- a Si dangling bond (backed by two Si and one O) near the interface of HfSiO4 on Si(001), 0.6 Å into the Si from interface 2, the lower (001) face of Si against HfSiO4, total charge 0, reaction: Si-H + H2O → Si-OH + H2: DFT-HSE06 (remark: one path at one site in one model; not checked against measurements) E_a,fwd 1.66 eV, activation energy for the reverse reaction, E_a,r 1.45 eV, energy change of the reaction (products minus reactants) 0.21 eV
- near-interfacial oxygen vacancy in the HfO2/GaN(0001) system, 4.8 Å into the amorphous HfO2 from interface 1, the Ga face, (0001), of GaN against HfO2, total charge +1, reaction: H in the O vacancy → the vacancy + H on a nearby anion: DFT-HSE06 (remark: one path at one site in one model; a higher saddle may be missing; not checked against measurements) E_a,fwd 2.60 eV, activation energy for the reverse reaction, E_a,r 0.55 eV
- a Ge dangling bond (backed by three Si) near the interface of SiO2 on relaxed Si0.75Ge0.25(001), 0.5 Å into the Si0.75Ge0.25 from interface 2, total charge 0, reaction: Ge• + HCl → Ge-Cl + H: HISS (remark: one path at one site in one model; the released atom ends up bonded, not free; not checked against measurements) E_a,fwd 1.03 eV, activation energy for the reverse reaction, E_a,r 0.91 eV, energy change of the reaction (products minus reactants) 0.12 eV
- O vacancy in the near-interface region of SiO2 on polar-face Al0.25Ga0.75N, 5.9 Å into the amorphous SiO2 from interface 1, the metal face, (0001), of Al0.25Ga0.75N against SiO2, total charge 0, reaction: among the atoms of Si-Si + H2, a step that breaks H-H and forms Si-H and Si-H: HISS (remark: one path at one site in one model; a more direct path may be much lower; may include a change elsewhere in the stack; the reactants have a lower arrangement; not checked against measurements) E_a,fwd 1.59 eV
- near-interface Ga dangling bond with three As back-bonds at Al2O3/In0.5Ga0.5As(110), 1.2 Å into the In0.5Ga0.5As from interface 1, the upper (110) face of In0.5Ga0.5As against Al2O3, total charge +1, reaction: Ga-H + H in a bond of the channel → bare Ga + H2: DFT-HSE06 (remark: one path at one site in one model; the bonds that change differ from those named; the reactants have a lower arrangement; not checked against measurements) E_a,fwd 0.75 eV, energy change of the reaction (products minus reactants) -0.51 eV
- Ge dangling bond back-bonded to three Ge atoms near the Al2O3/Ge(001) interface, 0.7 Å into the Ge from interface 1, the upper (001) face of Ge against Al2O3, total charge 0, reaction: among the atoms of Ge-H + HF, a step that breaks Ge-F, Ge-H, Ge-O, Al-O, O-Al and O-H and forms Ge-O, Ge-O, Ge-F, Al-O, Al-O, Al-F and H-H: HISS (remark: one path at one site in one model; a more direct path may be much lower; an end point may not be fully relaxed; may include a change elsewhere in the stack; more than one step, with one saddle converged; the path dips below its start; not checked against measurements) E_a,fwd 1.66 eV
- a Si dangling bond (backed by two O and one Si) near the interface of SiO2 on Si(111), 1.4 Å into the amorphous SiO2 from interface 1, total charge 0, reaction: Si-H + HF → Si-F + H2: DFT-r2SCAN (remark: one path at one site in one model; not checked against measurements) E_a,fwd 0.98 eV
- a Ge dangling bond (backed by two Si and one Ge) near the interface of SiO2 on relaxed Si0.5Ge0.5(001), 0.9 Å into the Si0.5Ge0.5 from interface 1, total charge 0, reaction: Ge-H → bare Ge + H in a nearby bond: DFT-HSE06 (remark: one path at one site in one model; this method missed its lab check) E_a,fwd 2.19 eV
- Si• dangling bond, back-bonded to C, C and O, near the SiO2/3C-SiC(001) interface, 0.8 Å into the 3C-SiC from interface 1, total charge 0, reaction: Si• + HF → Si-F + H: DFT-HSE06 (remark: one path at one site in one model; the released atom ends up bonded, not free; not checked against measurements) E_a,fwd 1.57 eV
- oxygen vacancy close to the interface between amorphous SiO2 and (-201) β-Ga2O3, 2.9 Å into the β-Ga2O3 from interface 1, total charge 0, reaction: the O vacancy + H2 → 2 H on its cations: r2SCAN+rVV10 (remark: one path at one site in one model; not checked against measurements) E_a,fwd 0.38 eV, activation energy for the reverse reaction, E_a,r 1.40 eV, energy change of the reaction (products minus reactants) -1.02 eV
- vacant oxygen site near the boundary between (11-20)-oriented ZnO and its amorphous Al2O3 overlayer, 5.3 Å into the amorphous Al2O3 from interface 1, total charge 0, reaction: the O vacancy + H2 → 2 H on its cations: r2SCAN+rVV10 (remark: one path at one site in one model; not checked against measurements) E_a,fwd 0.65 eV, activation energy for the reverse reaction, E_a,r 1.79 eV, energy change of the reaction (products minus reactants) -1.14 eV
- V_O defect in the interface region of a-La2O3 on a-HfO2, 0.5 Å into the amorphous HfO2 from interface 1, total charge +1, reaction: H in the O vacancy → the vacancy + H on a nearby anion: HISS (remark: one path at one site in one model; a doubtful saddle; no saddle lies above both ends; not checked against measurements) E_a,fwd 2.80 eV, activation energy for the reverse reaction, E_a,r 0.00 eV
- a Ga dangling bond (backed by three N) near the interface of SiO2 on the polar faces of GaN, 0.7 Å into the GaN from interface 1, the Ga face, (0001), of GaN against SiO2, total charge 0, reaction: Ga-Cl + H2O → Ga-OH + HCl: DFT-r2SCAN (remark: one path at one site in one model; not checked against measurements) E_a,fwd 2.01 eV, activation energy for the reverse reaction, E_a,r 0.39 eV, energy change of the reaction (products minus reactants) 1.62 eV
- Si dangling bond back-bonded to three Si atoms near the HfO2/Si(001) interface, 0.6 Å into the Si from interface 1, the upper (001) face of Si against HfO2, total charge 0, reaction: Si• + HCl → Si-Cl + H: LC-ωPBE (remark: one path at one site in one model; the bonds that change differ from those named; the released atom ends up bonded, not free; not checked against measurements) E_a,fwd 0.12 eV, activation energy for the reverse reaction, E_a,r 1.75 eV, energy change of the reaction (products minus reactants) -1.63 eV
- Si dangling bond (Ge, O, Si back bonds) near the interface in HfO2/SiO2/Si0.75Ge0.25(001) strained to match Si, 0.6 Å into the Si0.75Ge0.25 from interface 1, the upper (001) face of Si0.75Ge0.25 against SiO2, total charge 0, reaction: Si-H + H2S → Si-SH + H2: DFT-r2SCAN (remark: one path at one site in one model; an end point may not be fully relaxed; the reactants have a lower arrangement; not checked against measurements) E_a,fwd 3.50 eV
- a Si dangling bond (backed by two Si and one O) near the interface of Al2O3 on Si(001), 0.6 Å into the Si from interface 2, the lower (001) face of Si against Al2O3, total charge 0, reaction: Si-H + HF → Si-F + H2: r2SCAN+rVV10 (remark: one path at one site in one model; not checked against measurements) E_a,fwd 0.46 eV, activation energy for the reverse reaction, E_a,r 1.65 eV, energy change of the reaction (products minus reactants) -1.19 eV
- N vacancy in the near-interface region of Si3N4 on polar-face Al0.25Ga0.75N, 1.8 Å into the amorphous Si3N4 from interface 2, the N face, (000-1), of Al0.25Ga0.75N against Si3N4, total charge +2, reaction: H in the N vacancy → the vacancy + H on a nearby anion: HISS (remark: one path at one site in one model; not checked against measurements) E_a,fwd 3.30 eV, activation energy for the reverse reaction, E_a,r 1.42 eV, energy change of the reaction (products minus reactants) 1.88 eV
- Ge dangling bond back-bonded to three Ge atoms near the GeO2/Ge(001) interface, 0.9 Å into the Ge from interface 1, total charge 0, reaction: Ge-H → bare Ge + H in a nearby bond: RPBE (remark: one path at one site in one model; not checked against measurements) E_a,fwd 1.65 eV, activation energy for the reverse reaction, E_a,r 0.64 eV, energy change of the reaction (products minus reactants) 1.01 eV
- Si dangling bond (Ge, O, Si back bonds) near the interface in HfO2/SiO2/Si0.5Ge0.5(001) strained to match Si, 0.4 Å into the Si0.5Ge0.5 from interface 4, the lower (001) face of Si0.5Ge0.5 against SiO2, total charge -1, reaction: Si-H + H in a bond of the channel → bare Si + H2: HISS (remark: one path at one site in one model; the bonds that change differ from those named; the same calculation in HSE06 missed its lab check) E_a,fwd 1.76 eV, activation energy for the reverse reaction, E_a,r 0.73 eV, energy change of the reaction (products minus reactants) 1.03 eV
- V_O defect in the interface region of a-ZrO2 on a-Al2O3, 5.2 Å into the amorphous Al2O3 from interface 1, total charge 0, reaction: the O vacancy + H2 → 2 H on its cations: RPBE (remark: one path at one site in one model; not checked against measurements) E_a,fwd 0.61 eV, activation energy for the reverse reaction, E_a,r 1.75 eV, energy change of the reaction (products minus reactants) -1.15 eV
- O vacancy close to the interface between Al2O3 and 4H-SiC(0001), 0.8 Å into the amorphous Al2O3 from interface 1, the Si face, (0001), of 4H-SiC against Al2O3, total charge +2, reaction: H in the O vacancy + H on a nearby anion → the vacancy + H2: HISS (remark: one path at one site in one model; not checked against measurements) E_a,fwd 0.92 eV, activation energy for the reverse reaction, E_a,r 0.47 eV, energy change of the reaction (products minus reactants) 0.45 eV